Simulation summary

* CaV3Sb4 (Fmmm), Ge_Sb (6-fold site), 1 in 16: optPBE-vdW electronic DOS in a window of about ±0.4 eV centered on the Fermi energy 0.752 states/eV per atom
* cobalt(III) selenide (0001) (R-3c), 5.2 Å film: MS-PBEl electronic DOS in a window of about ±0.4 eV centered on the Fermi energy 0.618 states/eV per atom, spin polarization ratio near the Fermi energy 56.44 %, largest local magnetic moment (spin contribution) 1.291 μB
* Au5Ag (P-6m2), Ga_Au (site 3 of 3), 2.22% Ga: WC electronic DOS in a window of about ±0.4 eV centered on the Fermi energy 0.269 states/eV per atom
* ZrTiTa2Si8 (C2), Nb substituting for Ta, 1 in 6: SG4 electronic DOS in a window of about ±0.4 eV centered on the Fermi energy 0.423 states/eV per atom
* Hf2Ta3Nb2C7 (I4mm), N_C (site 6 of 7), 14.3% N: HSE06 electronic DOS in a window of about ±0.4 eV centered on the Fermi energy 0.239 states/eV per atom
* Zr5Ge3 (P6_3/mcm): HISS electronic DOS in a window of about ±0.4 eV centered on the Fermi energy 0.367 states/eV per atom
* UWN4 (P4/mmm): SCAN electronic DOS in a window of about ±0.4 eV centered on the Fermi energy 0.324 states/eV per atom
* ordered In0.5Ga0.5Sb (C222): r²SCAN electronic DOS in a window of about ±0.4 eV centered on the Fermi energy 0.394 states/eV per atom
* CaCu4Al8 (C2/m), Hg_Al (14-fold site), 1 in 16: HSE06 electronic DOS in a window of about ±0.4 eV centered on the Fermi energy 0.197 states/eV per atom
* Ta3W3Mo (Cm), Nb_W (site 1 of 3), 1 in 12: r2SCAN+SOC electronic DOS in a window of about ±0.4 eV centered on the Fermi energy 0.681 states/eV per atom
* Ba3Mg2Zn (P4/mmm): HSE06 electronic DOS in a window of about ±0.4 eV centered on the Fermi energy 0.782 states/eV per atom
* YRu6P4 (P-6m2), V_P[0] (9-fold site), 33-atom cell: MS0 electronic DOS in a window of about ±0.4 eV centered on the Fermi energy 0.634 states/eV per atom
* L12 TaRh3, Nb_Rh, 1 in 24: GGA-PBEsol electronic DOS in a window of about ±0.4 eV centered on the Fermi energy 0.625 states/eV per atom
* SrIrGe3 (Fmm2): GGA-PBEsol electronic DOS in a window of about ±0.4 eV centered on the Fermi energy 0.368 states/eV per atom
* Cu3Nb2O8 (P-1), Ir_Cu (site 1 of 2), 1 in 6: GGA-PBEsol (remark: not the ground state; doubtful: the moment doesn't fit the electron count, so bands are partly filled on this k-mesh) electronic DOS in a window of about ±0.4 eV centered on the Fermi energy 0.395 states/eV per atom, spin polarization ratio near the Fermi energy -41.14 %, total spin moment per cell 3.837 μB, largest local magnetic moment (spin contribution) 0.547 μB
* MoRh2 (Cmcm), Rh_Mo[0], 36-atom cell: r²SCAN electronic DOS in a window of about ±0.4 eV centered on the Fermi energy 0.756 states/eV per atom